PW91 predicts that a free-standing 2D crystal of Bi₂InSbTe₆ (remark: doubtful) has a CBM depth below vacuum of 4.95 eV.

PET-OMat-S+D3(BJ) (machine-learned potential) gives ordered W₀.₂₅Mo₀.₇₅S₂ (space group Imm2) (-1.5% [100] uniaxial strain) a V/N of 17.4 Å3/atom.